DD-PBE0 on HSE06 geometries predicts that a pair made of a tin atom occupying a gallium lattice site and a gallium-site vacancy in GaAs (gallium(III) arsenide) (charge -1, spin 1/2, about C1 symmetry, nucleus: As with 3 Ga at 2.42 to 2.45 Å, 3.65 Å from the atom with the most spin) (remark: probably depends on the cell's size; sensitive to the k-mesh) has a quadrupole coupling constant e²qQ/h of ⁷⁵As of -44.9 MHz and a site spin magnetisation (Voronoi-cell integration) of 0.058 electrons.